DFT results

| formula | symmetry | case | method | remark | result |
|---|---|---|---|---|---|
| CoPdNi(100) | C2/m | 15.9 Å thick | r2SCAN meta-GGA | - | work function 4.6 eV |
| Pd3Te2(110) | Cmcm | 14.8 Å thick | r2SCAN meta-GGA | - | density of states within about 0.2 eV of the Fermi level 0.553 states/eV per atom |
| La2Ir3CuP4 | C222 | Mn_{Ir} defect (4-fold site), 1 of 9 replaced | DFT (PBEsol) | doubtful: it relaxed to a cell whose proportions differ from the given one's by over 8% | substitution energy 0.4 eV |
| TiNiAl5 | R3m | Hf_{Ti} defect, 1 of 4 replaced | r2SCAN meta-GGA | - | lattice constant a 2.863 Å; lattice constant c 45.36 Å; mean distance from the doped site to its 12 nearest neighbours 2.870 Å; change in volume per atom 1.460 % |
| Ti2ZrMoSe8 | - | S_{Se} defect (next to 1 Mo and 2 Ti) in a sheet, 1 of 16 replaced | optPBE-vdW | - | work function 5.5 eV |
| La3RhSe2(100) | I4/mmm | 8.5 Å thick | HSE06 hybrid DFT | doubtful: it includes the strain energy of another functional's geometry | surface energy 0.9 J/m2 |
| Zr2RuGe2 | P4/mbm | neutral Zr vacancy, 30-atom cell | r2SCAN meta-GGA | - | density of states within about 0.4 eV of the Fermi level 0.486 states/eV per atom |
| rhombohedral KNbO3 | R3m | Se substituting for Nb, 1 in 9 | PET-OMat-S (machine-learned potential) | - | substitution energy 7.5 eV |
| bcc sodium | - | Cd_{Na} defect, 1 of 32 replaced | MS-B86bl | doubtful: it includes the strain energy of another functional's geometry | substitution energy 0.1 eV |
| LaPt4Ag | F-43m | Cu_{Pt} defect, 1 of 16 replaced | MACE-MPA-0 (machine-learned potential) | - | substitution energy 0.4 eV |
| Fe3IrSi4 | R3 | - | TM | - | density of states within about 0.4 eV of the Fermi level 0.603 states/eV per atom; spin polarisation near the Fermi level 24.33 %; largest spin moment on one atom 0.384 μB |
| CrRu3(11-20) | P-6m2 | 4.0 Å thick | r2SCAN meta-GGA | - | mean distance to the nearest neighbour 2.398 Å; distance between the film's outermost nuclei 2.509 Å; shortest distance between two atoms 2.298 Å |
| Ca2Pd3Si | R-3m | - | HSE06 hybrid DFT | - | elastic constant C33 188.5 GPa; elastic constant C44 21.06 GPa; Poisson's ratio (Hill average) 0.334 |
| Y5RhPd4(110) | P4/mmm | 9.8 Å thick | DFT (PBEsol) | - | work function 3.3 eV |
| Ta2WTiC4(100) | I-4m2 | 11.0 Å thick | rMS-RPBEl | - | theoretical band gap 0.0 eV |
| silver aluminium sulfide | P3m1 | Sn_{S} defect (4-fold site), 1 of 18 replaced | optPBE-vdW | doubtful | net spin moment of the cell 0.221 μB; largest spin moment on one atom 0.061 μB |